Calculated properties

MS-B86bl gives trigonal ordered Zr0.25Ti0.75Sb0.5P0.5 (space group #156) a density of states within about 0.2 eV of the Fermi level of 0.313 states/eV per atom.
hybrid DFT (HSE06) gives rhombohedral In3GaNSb3 (space group #160) a density of states within about 0.2 eV of the Fermi level of 0.106 states/eV per atom.
DFT (r2SCAN) predicts that tetragonal MgTiGa2 (space group #123) has a density of states within about 0.2 eV of the Fermi level of 0.343 states/eV per atom and a mean Fermi velocity of 5.675 10⁵ m/s.
DFT (PBEsol) predicts that BaSrIn2 (space group P4/mmm) has a density of states within about 0.2 eV of the Fermi level of 0.578 states/eV per atom, a mean Fermi velocity of 5.645 10⁵ m/s, a shear modulus (Hill average) of 17.05 GPa, a Young's modulus (Hill average) of 42.82 GPa, an elastic constant C11 of 38.33 GPa and an elastic constant C12 of 24.35 GPa.
r2SCAN+SOC gives PtZn2In (space group I-4m2) (on the lattice of PtAu2In) a density of states within about 0.2 eV of the Fermi level of 0.272 states/eV per atom and a mean Fermi velocity of 8.518 10⁵ m/s.
SCAN+rVV10 predicts that hexagonal Sc3Al4Ge2 (space group #189) (in the unit cell of Y3Al4Ge2) has a density of states within about 0.2 eV of the Fermi level of 0.560 states/eV per atom.
r2SCAN+rVV10 predicts that tetragonal ordered Zr0.5Ti0.5NiGe2 (space group #99) (pressure: 10 GPa) has a density of states within about 0.2 eV of the Fermi level of 0.628 states/eV per atom.
BEEF-vdW gives tetragonal YPt2Si2 (space group #139) a density of states within about 0.2 eV of the Fermi level of 0.560 states/eV per atom.
DFT (PBEsol) predicts that tetragonal ScZrTe (space group #129) has a density of states within about 0.2 eV of the Fermi level of 0.670 states/eV per atom, an elastic constant C11 of 105.7 GPa, an elastic constant C12 of 111.5 GPa, an elastic constant C13 of 63.59 GPa, an elastic constant C33 of 168.5 GPa and an elastic constant C44 of 30.94 GPa.
hybrid DFT (HSE06) gives tetragonal Zr2As (space group #139) (+1% axial strain in the [001] direction) a density of states within about 0.2 eV of the Fermi level of 0.478 states/eV per atom, an energy relative to the unstrained cell of 1.225 meV/atom and a uniaxial stress, positive in tension of 2.228 GPa.
SCAN+rVV10 predicts that cubic manganese aluminum (MnAl) (space group #221) ((111)-plane biaxial strain: -1%) has a density of states within about 0.2 eV of the Fermi level of 0.526 states/eV per atom, a mean Fermi velocity of 5.290 10⁵ m/s, a spin polarisation near the Fermi level of -40.40 %, a largest spin moment on one atom of 3.272 μB and a mean in-plane stress, positive in tension of -2.209 GPa. When unstrained MnAl (τ, P4/mmm) is measured, the ordered moment is 1.94 μB (for Mn).
PBEsol+SOC gives tetragonal YZrZn2 (space group #123) a density of states within about 0.2 eV of the Fermi level of 0.862 states/eV per atom and a mean Fermi velocity of 2.359 10⁵ m/s.
r2SCAN+SOC predicts that orthorhombic Ba2Au2Sn (space group #71) ((100)-plane biaxial strain: +1.5%) has a density of states within about 0.2 eV of the Fermi level of 0.294 states/eV per atom, an energy relative to the unstrained cell of 2.589 meV/atom and a mean in-plane stress, positive in tension of 0.933 GPa.
optB88-vdW gives rhombohedral Hf3C2 (space group #160) a density of states within about 0.2 eV of the Fermi level of 0.628 states/eV per atom.
DFT (PBEsol) gives NbAu2 (space group Immm) a density of states within about 0.2 eV of the Fermi level of 0.569 states/eV per atom, a mean Fermi velocity of 3.843 10⁵ m/s, a shear modulus (Hill average) of 64.66 GPa, a Young's modulus (Hill average) of 175.3 GPa, a Drude plasma energy (mean over directions) of 4.441 eV and a resistivity times mean free path, ρλ (mean over directions) of 15.15 10⁻¹⁶ Ω m².
TM gives Ta7W (space group Cmmm) a density of states within about 0.2 eV of the Fermi level of 1.183 states/eV per atom.